Simulation summary

At the r2SCAN + Boltzmann transport level, bcc Mo(211) with one surface Mo vacancy per cell (simulation cell covering 146 Å² of surface) (remark: this method missed its lab check) shows a fraction of drift momentum lost in surface scattering, 1 - p (0 if specular) of 0.648, a current-direction-averaged slope of film resistivity versus inverse thickness per surface, thick-film limit of 7.44 μΩ cm nm, a resistivity size-effect coefficient per surface, Δρ × t, thick-film limit, transport along [1-1-1] of 6.36 μΩ cm nm, a resistivity size-effect coefficient per surface, Δρ × t, thick-film limit, transport along [01-1] of 8.51 μΩ cm nm, a non-specular (diffuse) scattering cross section per defect of 38.7 Å² and a Δ(ρd) at 1 defect/nm², relative to the clean surface of 4.44 μΩ cm nm.
According to PBEsol + Boltzmann transport, face-centered cubic Cu(111) with randomly deposited, annealed Cl at an areal density of 4.5 atoms/nm² (arithmetic mean, n = 2 samples, simulation cell 89 Å² in area) (remark: the same calculation in r2SCAN missed its lab check) has a fraction of drift momentum lost in surface scattering, 1 - p (0 if specular) of 0.596 and a Δρ·d per surface, thick-film limit of 6.89 μΩ cm nm.
At the LAK + Boltzmann transport level, Al-terminated θ-CuAl2(001) with a flat, clean surface (144 Å² surface cell) (remark: the same calculation in r2SCAN missed its lab check on pure metals) shows a fraction of drift momentum lost in surface scattering, 1 - p (0 if specular) of 0.180, a Δρ·d per surface, thick-film limit of 3.64 μΩ cm nm, a pre-relaxation diffuseness 1 - p of electron scattering (0 if perfectly specular) of 0.177 and a Δρ·d per surface, thick-film limit, p = 0 of 20.23 μΩ cm nm.
According to PBEsol + Boltzmann transport, I4/mmm Pt2Si(112) under a thin melt-quenched TiN layer (layer areal density 44 atoms/nm², average of 2 samples, 137 Å² in-plane cell) (remark: the same calculation in r2SCAN missed its lab check on pure metals; a learned potential made the layer; so thin a layer can crystallize, which makes the result depend on the cell) has a fraction of drift momentum lost in surface scattering, 1 - p (0 if specular) of 0.955, a current-direction-averaged slope of film resistivity versus inverse thickness per surface, thick-film limit of 28.85 μΩ cm nm, a resistivity size-effect coefficient per surface, Δρ × t, thick-film limit, transport along [11-1] of 25.80 μΩ cm nm and a resistivity size-effect coefficient per surface, Δρ × t, thick-film limit, transport along [1-10] of 31.83 μΩ cm nm.
According to LAK + Boltzmann transport, hcp Ru(10-10) with a flat, clean surface (termination with the outermost layer 0.78 Å above the one beneath it, 92 Å² surface supercell) (remark: the same calculation in r2SCAN missed its lab check) has a fraction of drift momentum lost in surface scattering, 1 - p (0 if specular) of 0.458, a current-direction-averaged slope of film resistivity versus inverse thickness per surface, thick-film limit of 3.10 μΩ cm nm, a resistivity size-effect coefficient per surface, Δρ × t, thick-film limit, transport along [1-210] of 3.39 μΩ cm nm, a resistivity size-effect coefficient per surface, Δρ × t, thick-film limit, transport along [0001] of 2.79 μΩ cm nm, a pre-relaxation diffuseness 1 - p of electron scattering (0 if perfectly specular) of 0.389 and a Δρ·d per surface, thick-film limit, p = 0 of 6.76 μΩ cm nm.
At the r2SCAN + Boltzmann transport level, pristine Cu-terminated (100) surface of C2/m CuAl (cut with its top layer 0.14 Å above the next (Al) layer, primitive surface cell, cell with β = 125°) (remark: this method missed its lab check on pure metals) shows a fraction of drift momentum lost in surface scattering, 1 - p (0 if specular) of 0.257, a current-direction-averaged slope of film resistivity versus inverse thickness per surface, thick-film limit of 5.25 μΩ cm nm, a resistivity size-effect coefficient per surface, Δρ × t, thick-film limit, transport along [010] of 3.61 μΩ cm nm, a resistivity size-effect coefficient per surface, Δρ × t, thick-film limit, transport along [001] of 6.86 μΩ cm nm, a pre-relaxation diffuseness 1 - p of electron scattering (0 if perfectly specular) of 0.285 and a Δρ·d per surface, thick-film limit, p = 0 of 20.40 μΩ cm nm.
At the r2SCAN + Boltzmann transport level, fcc Rh(111) with one adsorbed Rh atom per cell (simulation cell covering 100 Å² of surface) (remark: this method missed its lab check) shows a fraction of drift momentum lost in surface scattering, 1 - p (0 if specular) of 0.812, a Δρ·d per surface, thick-film limit of 4.21 μΩ cm nm, a non-specular (diffuse) scattering cross section per defect of 17.9 Å² and a Δ(ρd) at 1 defect/nm², relative to the clean surface of 0.93 μΩ cm nm.
At the LAK + Boltzmann transport level, Si-terminated fluorite NiSi2(111) under a thin melt-quenched Al2O3 layer (layer of 50 atoms per nm², mean of 2 samples, cut with its top layer 0.78 Å above the next (Ni) layer, 151 Å² surface cell) (remark: the same calculation in r2SCAN missed its lab check on pure metals; a learned potential made the layer) shows a fraction of drift momentum lost in surface scattering, 1 - p (0 if specular) of 0.678 and a Δρ·d per surface, thick-film limit of 21.25 μΩ cm nm.